Crystal, Case, Functional, Remark, Result
amorphous In-Ga-Zn oxide (In:Ga:Zn = 4:1:1), "O atom (bonded to 1 In, 2 Ga and 1 Zn; 3.97 Å from the defect) at interstitial H (charge +1; as a hydroxyl; nearest metals In at 2.5 Å, Zn at 2.5 Å, In at 2.6 Å, In at 2.8 Å and In at 3.0 Å)", HSE06 on r2SCAN geometries, such values missed their lab check; a learned potential made the glass, oxygen-17 quadrupolar coupling C_Q -2.81 MHz
non-crystalline Ga-Zn oxide of metal composition Ga:Zn = 2:1, "O atom (neighbours Ga at 1.82 Å (which has 4 O), Ga at 1.91 Å (4 O), Ga at 1.92 Å (4 O); 1.72 Å from the defect) at an O vacancy (charge +2; the missing O was bonded to 2 Ga and 1 Zn; nearest metals Ga at 1.8 Å, Zn at 2.3 Å, Ga at 2.4 Å, Ga at 3.1 Å and Ga at 3.1 Å)", DFT (r2SCAN), such values missed their lab check; a learned potential made the glass, oxygen-17 quadrupolar coupling C_Q 6.61 MHz; quadrupolar asymmetry 0.08
amorphous form of Ga2O3, "O atom (bonded to 3 Ga; 2.71 Å from the defect) at interstitial H (charge -1; as H on metal; nearest metals Ga at 1.5 Å, Ga at 2.2 Å, Ga at 2.7 Å, Ga at 2.8 Å and Ga at 2.9 Å)", HSE06 on r2SCAN geometries, such values missed their lab check; a learned potential made the glass; usually not the lowest form at this charge, oxygen-17 quadrupolar coupling C_Q 5.10 MHz
non-crystalline In-Ga oxide of metal composition In:Ga = 1:1, "O atom (bonded to 3 Ga; 3.95 Å from the defect) at interstitial H (charge +1; as a hydroxyl; nearest metals Ga at 2.4 Å, Ga at 2.4 Å, In at 2.8 Å, In at 2.9 Å and Ga at 3.0 Å)", HSE06 on r2SCAN geometries, such values missed their lab check; a learned potential made the glass; includes a lasting rearrangement of the glass, oxygen-17 quadrupolar coupling C_Q 5.20 MHz
non-crystalline Ga-Zn oxide of metal composition Ga:Zn = 1:2, "O atom (bonded to 1 Ga and 2 Zn; to 1 Ga and 3 Zn without the defect; 1.57 Å from the defect) at an O vacancy holding two H (charge +2; as one H on metal and a hydroxyl; the missing O was bonded to 2 Ga and 1 Zn; nearest metals Ga at 1.9 Å, Ga at 1.9 Å, Ga at 2.9 Å, Zn at 3.0 Å and Zn at 3.3 Å)", HSE06 on r2SCAN geometries, such values missed their lab check; a learned potential made the glass, oxygen-17 quadrupolar coupling C_Q 3.50 MHz
non-crystalline In-Zn oxide of metal composition In:Zn = 1:5, "O atom (bonded to 1 In and 3 Zn at 1.95 to 2.26 Å), melt-quench model no. 6, without defects", LAK on r2SCAN geometries, such values missed their lab check; a learned potential made the glass, oxygen-17 quadrupolar coupling C_Q -1.63 MHz
non-crystalline Ga-Zn oxide of metal composition Ga:Zn = 1:1, "O atom (bonded to 1 Ga and 2 Zn; to 2 Ga and 1 Zn without the defect; 3.01 Å from the defect) at interstitial H (charge -1; as a hydroxyl; nearest metals Zn at 2.4 Å, Zn at 2.4 Å, Zn at 2.5 Å, Zn at 2.6 Å and Ga at 2.7 Å)", DFT (r2SCAN), such values missed their lab check; a learned potential made the glass; metals trap two of the electrons; includes a lasting rearrangement of the glass, oxygen-17 quadrupolar coupling C_Q -3.06 MHz; quadrupolar asymmetry 0.55
a-In–Ga–Zn–O with cation ratio In:Ga:Zn = 2:1:3, "O atom (bonded to 1 Ga and 2 Zn at 1.82 to 1.92 Å), melt-quench model no. 7, without defects", r2SCAN with semicore states, such values missed their lab check; a learned potential made the glass, oxygen-17 quadrupolar coupling C_Q -3.16 MHz
a-In–Ga–Zn–O with cation ratio In:Ga:Zn = 2:3:1, "O atom (bonded to 1 In and 2 Ga at 1.82 to 2.36 Å), melt-quench model no. 3, without defects", r2SCAN with semicore states, such values missed their lab check; a learned potential made the glass, oxygen-17 quadrupolar coupling C_Q 4.42 MHz
amorphous InGaZnO4 (cooled at 3 K/ps), "O atom (bonded to 2 In and 1 Ga at 1.91 to 2.15 Å), defect-free, quenched sample 6", LAK on r2SCAN geometries, such values missed their lab check; a learned potential made the glass, oxygen-17 quadrupolar coupling C_Q 3.62 MHz
non-crystalline In-Zn oxide of metal composition In:Zn = 2:1, "O atom (bonded to 4 In; 2.91 Å from the defect) at an O vacancy (charge +2; the missing O was bonded to 3 In; nearest metals In at 2.0 Å, In at 2.3 Å, Zn at 3.3 Å, In at 3.3 Å and In at 3.6 Å)", DFT (r2SCAN), such values missed their lab check; a learned potential made the glass; the structure isn't a minimum in HSE06; includes a lasting rearrangement of the glass, oxygen-17 quadrupolar coupling C_Q 2.26 MHz; quadrupolar asymmetry 0.48
non-crystalline In-Zn oxide of metal composition In:Zn = 1:1, "O atom (bonded to 2 In and 2 Zn; 3.38 Å from the defect) at interstitial H (charge -1; as a hydroxyl; nearest metals In at 2.2 Å, Zn at 2.3 Å, Zn at 2.3 Å, Zn at 2.5 Å and Zn at 2.8 Å)", DFT (r2SCAN), "such values missed their lab check; a learned potential made the glass; it may ionize in a larger cell; metals trap two of the electrons, and in HSE06 such forms are almost never as stable as charge +1", oxygen-17 quadrupolar coupling C_Q 3.17 MHz; quadrupolar asymmetry 0.45
amorphous In-Zn oxide (In:Zn = 1:2), "O atom (bonded to 1 In and 3 Zn; 3.00 Å from the defect) at an O vacancy holding one H (charge +1; as H on metal; the missing O was bonded to 4 Zn; nearest metals Zn at 1.9 Å, Zn at 1.9 Å, Zn at 2.0 Å, Zn at 2.5 Å and Zn at 3.5 Å)", DFT (r2SCAN), "such values missed their lab check; a learned potential made the glass; the sign means little, as η is near 1", oxygen-17 quadrupolar coupling C_Q -1.21 MHz; quadrupolar asymmetry 0.97
a-In–Ga–Zn–O with cation ratio In:Ga:Zn = 5:1:6, "O atom (bonded to 2 In and 1 Ga; 3.50 Å from the defect) at interstitial H (charge +1; as a hydroxyl; nearest metals Ga at 2.6 Å, In at 2.7 Å, In at 2.8 Å, In at 2.9 Å and Zn at 3.3 Å)", DFT (r2SCAN), such values missed their lab check; a learned potential made the glass, oxygen-17 quadrupolar coupling C_Q 3.93 MHz; quadrupolar asymmetry 0.50
a-In–Ga–Zn–O with cation ratio In:Ga:Zn = 1:3:6, "O atom (bonded to 1 In and 3 Zn; 3.96 Å from the defect) at interstitial H (charge -1; as a hydroxyl; nearest metals Zn at 2.4 Å, In at 2.6 Å, Ga at 2.6 Å, Ga at 2.6 Å and Zn at 2.7 Å)", DFT (r2SCAN), "such values missed their lab check; a learned potential made the glass; metals trap two of the electrons, and in HSE06 such forms are almost never as stable as charge +1", oxygen-17 quadrupolar coupling C_Q 2.86 MHz; quadrupolar asymmetry 0.34
amorphous In-Ga-Zn oxide (In:Ga:Zn = 1:4:1), "O atom (bonded to 1 Ga and 2 Zn; to 2 Ga and 2 Zn without the defect; 2.89 Å from the defect) at interstitial H (charge -1; as a hydroxyl; nearest metals Ga at 2.2 Å, Ga at 2.7 Å, Ga at 2.7 Å, Ga at 2.8 Å and In at 3.0 Å)", HSE06 on r2SCAN geometries, "such values missed their lab check; a learned potential made the glass; metals trap two of the electrons, and in HSE06 such forms are almost never as stable as charge +1; includes a lasting rearrangement of the glass", oxygen-17 quadrupolar coupling C_Q 4.92 MHz